DFT results

hybrid DFT (HSE06) gives a neutral vacant Ba site (site 1 of 2) in trigonal Ba3Hf2ZrO9 in P-3m1 (45-atom cell, from the pure elements) (remark: doubtful: it includes the strain energy of another functional's geometry) a formation energy of 10.42 eV.
DFT (r2SCAN) predicts that neutral Li in an interstitial position in triclinic Ge6STe5 in P1 (24-atom cell, from the pure elements) (remark: doubtful: it includes the strain energy of another functional's geometry) has a formation energy of -0.34 eV.
DFT (r2SCAN) predicts that a neutral vacant La site in orthorhombic LaY3Te4 in Cmmm (32-atom cell, from the pure elements) has a formation energy of 0.75 eV.
MACE-MPA-0 (machine-learned potential) predicts that neutral H in an interstitial position in monoclinic La4SnAsS2 in P2/m (32-atom cell, from the pure elements) has a formation energy of -0.24 eV.